Simulation summary

amorphous SiO2 surface with an OH density of 4.1 nm⁻², p-toluidine adsorbed, 1.45 nm² cell, gas at 10 Pa by transition-state theory on optB88-vdW//r2SCAN+rVV10 (remark: not checked against measurements; one patch of a glass that a learned potential made; the slab has a lower form) => base-10 logarithm of the equilibrium fractional coverage of the intact adsorbate at 250 °C, without reactions -2.0